Computed values

formula, symmetry, case, method, calculated band gap [eV]
Ba2CdBi2, "Cmc21, orthorhombic", "(100)-oriented surface, film thickness 10.0 Å", vdW-DF3-opt2, 0.32
MgCdAgCu, "F222, orthorhombic", -, vdW-DF, 0.00
Pb4S3Se, "Pmmn, orthorhombic", "(100)-oriented surface, film thickness 4.2 Å", DFT-r2SCAN, 1.95
SrAuIn, "Pnma, orthorhombic", -, r2SCAN+SOC, 0.00
SrCo4Ge6, "I-42m, tetragonal", "(001)-oriented surface, film thickness 4.3 Å", DFT-HSE06, 0.00
BaMo3Te3, "P63/m, hexagonal", "(0001)-oriented surface, film thickness 11.4 Å", DFT-HSE06, 0.00
Sc3Zn2In, P4/mmm, "(101) surface, 9.5 Å film", DFT-HSE06, 0.00
Cs2RuF2Br4, "I4/mmm, tetragonal", -, r2SCAN0, 3.38